Computed values

[transition-state theory on rev-vdW-DF2//r2SCAN+rVV10 (no better than guessing on published processes)] Mo(110) (clean) vs. a-TiO₂ (4.1 OH nm⁻²), initial uptake of MoCl5 after the inhibitor butanal (100 Pa; a full layer wherever it stays), precursor supplied at 10 Pa (remark: this method missed its lab check on sticking probabilities; first steps on ideal surfaces, not a film's selectivity; one patch of a glass that a learned potential made; this approach missed its lab check on selectivity; uptake on Mo(110) is rough; uptake on TiO2 is rough): log10(R_Mo(110)/R_TiO₂) for uptake at 250 °C = -6.2